Calculated properties

compound, space group, system, method, work function φ [eV]
monoclinic Co2GeSi, P21, "(100) facet, 9.1 Å thin film", GGA-PBE, 4.5